At the PET-OMAD-S (machine-learned potential) level, NbTiC in P3m1 (remark: doubtful: the cell is unstable against strain in DFT) shows a K0 of 163 GPa.

According to PET-MAD-S 1.6 (machine-learned potential), GaBP2 in P-4m2 has a K0 of 117 GPa.

According to EAM (force field), Al2AgTi in P-6m2 (remark: doubtful: it relaxed to a cell whose proportions differ from the given one's by over 8%) has a K0 of 87 GPa.

Experiment gives GeO2 (P42/mnm) a bulk modulus of 258.85 GPa (rutile, 293 K, adiabatic, Hill average of single-crystal constants, ultrasonic pulse). According to DFT (PBEsol), rutile GeO2 in P42/mnm has a K0 of 231 GPa.

At the PET-OMAD-S (machine-learned potential) level, Cu2LuSi2 in I4/mmm shows a K0 of 118 GPa.

According to DFT (PBEsol), ordered Sc0.25Ga0.5Al0.25N in P-42m has a K0 of 176 GPa.

According to EAM (force field), TaW7 in P-4m2 has a K0 of 259 GPa.

At the DFT (PBEsol) level, TaHf3B8 in P6/mmm shows a K0 of 279 GPa.

At the PET-OMAD-S (machine-learned potential) level, Al3Pt in Pm-3n shows a K0 of 125 GPa.

At the DFT (PBEsol) level, Li2ClF in P4/mmm shows a K0 of 45 GPa.

At the PET-OMAD-S (machine-learned potential) level, NiAs-type scandium monotelluride shows a K0 of 63 GPa.

Experimentally, C (Fd-3m) has a bulk modulus of 442 GPa (diamond). According to DFT (PBEsol), C in Fd-3m has a K0 of 451 GPa.